Simulation summary

reaction Ni(CH2CHCH2)(Cp)* → Ni(CH2CHCH)(Cp)* + H* on Al/Ni-terminated NiAl(110) precovered with 12.8 Al per nm², A = 0.94 nm² | harmonic transition-state theory on r²SCAN+rVV10//rev-vdW-DF2 (remark: the same calculation in rev-vdW-DF2 missed its lab check on clean surfaces' barriers; the surface itself rearranges; may be too fast, as any rise to the separated fragments isn't counted) | log10(k_1/s⁻¹), forward step, T = 200 °C 4.1 | log10(k_1/s⁻¹), forward step, T = 300 °C 5.6 | log10(k_1/s⁻¹), forward step, T = 400 °C 6.7 | common logarithm of the reaction probability per molecule striking the surface from the gas at 300 °C 0.0
gaseous CrO(OH), name: hydroxooxochromium | G0W0@ωB97X-D3(BJ)//ωB97X-D3(BJ) (remark: not checked against measurements) | ionization energy of occupied level 13, counted from the highest, degenerate levels grouped 28.1 eV | ionization energy of occupied level 14, counted from the highest, degenerate levels grouped 30.6 eV
O vacancy in the near-interface region of crystalline monoclinic ZrO2(001) on amorphous SiO2, a-SiO2 side, 6.2 Å from interface 2, site with 2 Si nearest neighbors | HISS (remark: one site in one model; includes a wider rearrangement of the stack; not converged with the cell's size; the same calculation in HSE06 missed its lab check) | trap energy above the monoclinic ZrO2 valence band, +2/0 transition 3.40 eV
interstitial H in amorphous In-W-Zn-O with an In:W:Zn atomic ratio of 3:1:2, mean over O sites coordinated by 3 In and 1 Zn | DFT-r2SCAN (remark: a learned potential made the glass; not checked against measurements) | ΔE relative to the O-site average, q = +1 -0.04 eV
nitrogen vacancy with an added fluorine atom near the interface of Si3N4 deposited on the polar faces of GaN, 1.2 Å deep in a-Si3N4 on Ga-face GaN (0001), interface 1 | DFT-HSE06 (remark: one site in one model; not checked against measurements) | binding energy E_b referenced to an isolated F atom, positive for a bound state, with the defect charge unchanged at +2 6.55 eV | binding energy E_b referenced to an isolated F atom, positive for a bound state, with the defect charge unchanged at +1 4.50 eV | binding energy E_b referenced to an isolated F atom, positive for a bound state, with the defect charge unchanged at 0 5.20 eV | binding energy of F in the p-type limit (E_F at the GaN VBM, free-atom reference, positive if bound) 5.39 eV | F binding energy relative to the gas-phase atom (positive when bound, E_F midway between the VBM and CBM of GaN) 5.50 eV | E_bind(F) (isolated-atom reference, exothermic positive, E_F = E_CBM of GaN) 4.89 eV
one fluorine atom introduced into the amorphous TaN structure, in one cell, at the highest saddle of the easiest endless path, with nearby atoms Ta 2.10, Ta 2.10, Ta 2.20, Ta 2.32 Å away, without zero-point energy | RPBE on rescaled r²SCAN geometries (remark: not checked against measurements; a most stable site has a host atom moved to another place, and a lower one may have been missed; an unconverged hop may be higher; for H in metallic glasses such barriers are mostly above the measured ones; a learned potential made the glass) | diffusion energy barrier 3.04 eV
C-type yttrium oxide, Si_Y-Al_Y complex, charge +1, C1 symmetry, local vibrational mode: the 4th highest of 5, mainly a stretch of O-Si | DFT-r2SCAN (remark: its lab check passed, but had no case like this) | harmonic frequency 738 cm^-1 | harmonic LVM frequency ω with ³⁰Si instead of ²⁸Si as the defect Si atom 732 cm^-1 | harmonic vibrational frequency with ¹⁸O substituted for ¹⁶O at an O site 1.69 Å from the defect Si atom 717 cm^-1
non-crystalline In-Ga oxide of metal composition In:Ga = 1:1, In atom (bonded to 5 O at 2.04 to 2.24 Å), sample 6, generated by quenching, no defect introduced | LAK on r²SCAN geometries (remark: such values missed their lab check, which had only other elements; a learned potential made the glass) | ¹¹⁵In quadrupole coupling C_Q (eQV_zz/h) 312 MHz
non-crystalline In-Zn oxide of metal composition In:Zn = 2:1, O atom (neighbours Zn at 1.86 Å (which has 4 O), Zn at 1.90 Å (4 O), In at 2.09 Å (6 O); 2.34 Å from the defect) at interstitial H (charge -1; as H on metal; nearest metals In at 1.9 Å, In at 2.0 Å, Zn at 2.5 Å, Zn at 2.8 Å and In at 3.0 Å) | HSE06 ΔSCF on r²SCAN geometries (remark: not checked against measurements; a learned potential made the glass; usually not the lowest form at this charge; without the cell's charged background, about 0.2 eV higher per unit of positive charge) | ΔE_B(O 1s) with respect to the pristine-film O average -0.67 eV
hydroxylated anatase TiO2(001) surface with a terminal OH density of 4.7 nm⁻², reaction O-Ti(OiPr)3* → O-Ti(OH)(OiPr)2* + MeCH=CH2 (alkene elimination; following O-H* + Ti(OiPr)4 → O-Ti(OiPr)3* + iPrOH; the grafted Ti is bonded to one O and one OH of the surface), surface supercell of 1.28 nm² | ωB97M-V//r²SCAN+rVV10 (remark: not checked against measurements) | overall reaction energy, products separated 1.14 eV | reaction energy to separated products at the most favorable site found 0.80 eV | reaction energy to the adsorbed products, before desorption 0.54 eV | desorption energy of the gaseous product 0.60 eV
H-saturated Si(100)-2×1 (two H per dimer, one on each Si), band of the bend of CH bonded to two C and Ru (the 5th highest in wavenumber of 6 such; 2 modes per cell) at the reacting site after the step Si-H* + RuCp2 → Si-Ru(C5H5)* + CpH, simulation cell of 1.2 nm² | rev-vdW-DF2 (remark: not checked against measurements; the product may have lower forms) | IR intensity per cell from the dynamic dipole normal to the surface 0.0 km/mol
reaction Al(CH3CH(CH2)CH3)(Cp)* → Al(Cp)* + CH3CH(CH2)CH3* on Al-terminated D023-ZrAl3(110) | harmonic transition-state theory on RPBE//rev-vdW-DF2 (remark: no saddle, as the path falls straight to the products) | log10(k_1/s⁻¹), forward step, T = 200 °C 12.6 | log10(k_1/s⁻¹), forward step, T = 300 °C 12.6 | log10(k_1/s⁻¹), forward step, T = 400 °C 12.6 | log10 of the site-normalized backward rate constant in s⁻¹ at unit coverages, 300 °C 8.3